DFT results

Calculations on Rb$_2$MgMnF$_6$ in P4/mmm, no. 123 with r2SCAN+U yield a magnetization M of 0.00 Bohr magnetons per atom. With r2SCAN+rVV10, we obtain for Hg$_3$TcO$_6$ in P$\bar{1}$, no. 2 a magnetization M of 0.00 Bohr magnetons per atom. Calculations on Sm$_2$O(O$_2$)$_2$ in P4/mbm, no. 127 with r2SCAN (remark: 4f moments left out) yield a magnetization M of 0.00 Bohr magnetons per atom. Calculations on B2 ZrRh with r2SCAN yield a magnetization M of 0.00 Bohr magnetons per atom. With PBE, we obtain for KY2AsTe2 in P-3m1 a magnetization M of 0.00 Bohr magnetons per atom. With r2SCAN+rVV10, we obtain for VPO$_4$·H$_2$O in C2/c, no. 15 a magnetization M of 0.22 Bohr magnetons per atom. With r2SCAN+rVV10, we obtain for HgCr2S4 in Fd-3m a magnetization M of 0.86 Bohr magnetons per atom. In experiments on it, the saturation moment per atom is 0.757 μB (spinel, 4 K). With r2SCAN, we obtain for Ba2ZnH6 in C2 a magnetization M of 0.00 Bohr magnetons per atom.